First-principles data

quartz (SiO₂) (P3₂21), sulfur-germanium pair (S_O–Ge_Si), charge +1, spin 1/2, about C1 symmetry, nucleus: O with 2 Si at 1.62 Å, 3.31 Å from the atom with the most spin by DD-PBE0 on HSE06 geometries → isotropic ¹⁷O hyperfine coupling a -5.21 MHz, axial ¹⁷O hyperfine coupling b (A∥ = a + 2b) -1.73 MHz, quadrupole coupling eQVzz/h of ¹⁷O -5.37 MHz, net spin on the atom (in its Voronoi cell) 0.013 electrons
monoclinic HfO₂ (P2₁/c), substitutional selenium impurity at the oxygen site (Se_O), charge +3, spin 1/2, on the O site with 3 Hf at a mean 2.08 Å, about C1 symmetry, nucleus: O with 1 Se at 1.98 Å and 3 Hf at 2.13 to 2.24 Å, 1.98 Å from the atom with the most spin by r2SCAN on HSE06 geometries (remark: this charge is never the stable one; in a test radical the isotropic part was over 25% off the all-electron value) → isotropic ¹⁷O hyperfine coupling a -28.3 MHz, axial ¹⁷O hyperfine coupling b (A∥ = a + 2b) -15.4 MHz